Computed values

compound & space group & case & functional & remark & result \\
\hline
GeCu₂O₄ & Fddd & W at the Cu position, site fraction 1/8 & hybrid DFT (HSE06) & doubtful & computed electronic gap between occupied and empty levels 0.110 eV; total magnetization of the cell 1 Bohr magnetons; largest local spin magnetic moment μ_spin 0.754 Bohr magnetons \\
NaInSeTe & Cc & Bi substituting for Te, 1 in 8 & DFT (r2SCAN) & - & computed electronic gap between occupied and empty levels 0.734 eV \\
AuAgF₆ & R3̄ & Hg at the Au position, site fraction 1/4 & r2SCANh & doubtful: the moment doesn't fit the electron count, so bands are partly filled on this k-mesh & computed electronic gap between occupied and empty levels 0.000 eV; total magnetization of the cell 1.5 Bohr magnetons; largest local spin magnetic moment μ_spin 0.429 Bohr magnetons \\
chalcopyrite CuTlS2 & I-42d & - & DFT (PBEsol) & - & computed electronic gap between occupied and empty levels 0.000 eV \\
Cs₂PdF₄ & P4/mmm & Ba at the Cs position, site fraction 1/8 & revPBE0 & - & computed electronic gap between occupied and empty levels 0.000 eV; total magnetization of the cell 1 Bohr magnetons; largest local spin magnetic moment μ_spin 0.216 Bohr magnetons \\
TiV₃O₈ & Pm & Cr at the vanadium position (site 1 of 3), site fraction 1/6 & hybrid DFT (HSE06) & - & computed electronic gap between occupied and empty levels 2.160 eV; total magnetization of the cell 7 Bohr magnetons; largest local spin magnetic moment μ_spin 2.719 Bohr magnetons \\
In₄Se₃S & R3m & Pb at the In position (site 1 of 4), site fraction 1/16 & DFT (LDA) & doubtful: the moment doesn't fit the electron count, so bands are partly filled on this k-mesh & computed electronic gap between occupied and empty levels 0.000 eV \\
Cd₄S₃Te & P4̄m2 & Sb at the S position (site 2 of 2), site fraction 1/12 & hybrid DFT (HSE06) & - & computed electronic gap between occupied and empty levels 0.000 eV \\
Hf₂Se₃ & P2₁/m & neutral native Se interstitial, simulation box of 30 atoms & DFT (r2SCAN) & - & computed electronic gap between occupied and empty levels 0.000 eV \\
YSc4AlN6 & Pmmm & Pb substituting for Sc (site 1 of 2), 1 in 8 & BEEF-vdW & - & computed electronic gap between occupied and empty levels 0.000 eV \\
GaAl₅N₄P₂ & P3m1 & neutral native Ga interstitial, simulation box of 36 atoms & r2SCAN+rVV10 & - & computed electronic gap between occupied and empty levels 0.000 eV \\
Ti₂BrI₅ & Amm2 & Cl at the I position (site 3 of 3), site fraction 1/20 & r2SCAN+D3(BJ)-ATM & - & computed electronic gap between occupied and empty levels 0.151 eV \\
BaTiNiAs₂ & I4̄m2 & neutral As vacancy, simulation box of 25 atoms & PBEsol+U & - & computed electronic gap between occupied and empty levels 0.000 eV \\
Gd₂SiO₅ & P2₁/c & Sm at the Gd position (9-fold site), site fraction 1/8 & hybrid DFT (HSE06) & - & computed electronic gap between occupied and empty levels 4.130 eV; total magnetization of the cell 54 Bohr magnetons; largest local spin magnetic moment μ_spin 6.886 Bohr magnetons \\
Zr3SSe5 & P3m1 & neutral S vacancy, 36-atom cell & r2SCAN+rVV10 & doubtful: the moment doesn't fit the electron count, so bands are partly filled on this k-mesh & computed electronic gap between occupied and empty levels 0.000 eV \\
Ga₃Al₅P₈ & Amm2 & neutral P vacancy (site 6 of 6), simulation box of 32 atoms & DD-r2SCANH & - & computed electronic gap between occupied and empty levels 0.000 eV; largest local spin magnetic moment μ_spin 0.063 Bohr magnetons \\
Ga₄AlAs₄Sb & R3m & - & r2SCAN+D3(BJ)-ATM & - & computed electronic gap between occupied and empty levels 0.132 eV \\
hexagonal perovskite Ba₅Nb₄O₁₅ & - & Al at the Nb position (3-fold site), site fraction 1/4 & M06-2X & - & computed electronic gap between occupied and empty levels 4.063 eV; total magnetization of the cell 2 Bohr magnetons; largest local spin magnetic moment μ_spin 0.566 Bohr magnetons \\
CaF2 & Pnma & Er substituting for Ca, 1 in 8 & RS-DDH & - & computed electronic gap between occupied and empty levels 4.388 eV; total magnetization of the cell 2 Bohr magnetons; largest local spin magnetic moment μ_spin 1.998 Bohr magnetons \\
Cd₅ZnS₃Te₃ & Cm & neutral native Cd interstitial, simulation box of 36 atoms & hybrid DFT (HSE06) & - & computed electronic gap between occupied and empty levels 0.000 eV \\
Cd₃SbBr₃ & Pm & Li at the Cd position (site 1 of 3), site fraction 1/12 & DFT (PBEsol) & - & computed electronic gap between occupied and empty levels 0.000 eV \\
Sn3Ge3Se5Te & Cm & Sb substituting for Ge (next to 5 Se and 1 Te), 16.7% Sb & TM & - & computed electronic gap between occupied and empty levels 0.000 eV \\
SnGe3Te4 & R3m & - & LAK & - & computed electronic gap between occupied and empty levels 0.189 eV \\
Al6Ge5 & R-3c & Zn substituting for Ge (4-fold site), 1 in 30 & DFT (LDA) & - & computed electronic gap between occupied and empty levels 0.000 eV \\